Computed values

r2SCAN predicts that orthorhombic In3AlAs2Sb2 (space group Cmm2) (uniaxial strain ∥ [010]: +0.5%) (remark: without LO-TO splitting) has a top zone-centre optical mode of 308 cm^-1.

vdW-DF3-opt1 gives tetragonal barium gold antimonide (Ba2AuSb) (space group P4/mmm) (in the Sr2AuSb lattice) a near-Fermi-level density of states (DOS, window half-width ≈ 0.2 eV) of 0.338 states/eV per atom and a mean Fermi speed of 5.060 10⁵ m/s.

r2SCAN predicts that HPbSI (space group C2/m) (remark: doubtful: it includes the strain energy of another functional's geometry) has a formation energy of -0.6 eV/atom.

r2SCAN gives tetragonal SrCu2 intermetallic (space group I41/amd) a bulk resistivity at room temperature of 13 μΩ-cm.